Calculated properties

PBE+D4 run on BAlAsBi (R3m, rhombohedral), (11-20) facet, slab thickness = 5.9 Å (remark: doubtful: it includes the strain energy of another functional's geometry) finished: surface energy = 0.76 J/m2
PBEsol run on NbP (I4_1md, tetragonal), (110) facet, slab thickness = 8.2 Å finished: work function = 4.00 eV
HSE06@PBE run on InCl, two-dimensional crystal finished: electron affinity = 2.29 eV
PET-OMat-S (machine-learned potential) run on RuMnLaSi2 (I-4m2, tetragonal) finished: shear modulus (Hill average) = 69.12 GPa, Young's modulus (Hill average) = 172.7 GPa, elastic constant C11 = 205.4 GPa, elastic constant C12 = 81.03 GPa, elastic constant C13 = 80.86 GPa, elastic constant C33 = 148.7 GPa